DFT results

Crystal, Case, Theory, Remark, Quadrupole coupling C_Q of ¹⁷O [MHz]
amorphous InGaZnO4, "O atom (bonded to 1 In, 2 Ga and 1 Zn at 1.86 to 2.33 Å), defect-free, quenched sample 4", HSE06 on r²SCAN geometries, such values missed their lab check; a learned potential made the glass, 3.25
amorphous In-Ga oxide (In:Ga = 3:1), "O atom (bonded to 3 In; 2.04 Å from the defect) at interstitial H (charge -1; as a hydroxyl; nearest metals In at 2.6 Å, In at 2.7 Å, In at 2.8 Å, In at 2.9 Å and In at 3.1 Å)", LAK on r²SCAN geometries, "such values missed their lab check; a learned potential made the glass; it may ionize in a larger cell; metals trap two of the electrons, and in HSE06 such forms are almost never as stable as charge +1", 3.46
amorphous In-Ga-Zn oxide (In:Ga:Zn = 1:1:2), "O atom (bonded to 1 In and 3 Zn; 2.97 Å from the defect) at an O vacancy (charge 0; the missing O was bonded to 2 In and 2 Zn; nearest metals Zn at 1.7 Å, In at 1.8 Å, In at 2.5 Å, Zn at 2.6 Å and Zn at 3.5 Å)", LAK on r²SCAN geometries, such values missed their lab check; a learned potential made the glass, -3.17
amorphous In-Ga-Zn oxide (In:Ga:Zn = 2:2:1), "O atom (bonded to 2 In and 1 Ga; 2.95 Å from the defect) at interstitial H (charge -1; as H on metal; nearest metals Ga at 1.7 Å, Zn at 1.7 Å, In at 3.0 Å, Ga at 3.0 Å and In at 3.2 Å)", HSE06 on r²SCAN geometries, such values missed their lab check; a learned potential made the glass; usually not the lowest form at this charge; includes a lasting rearrangement of the glass, 5.37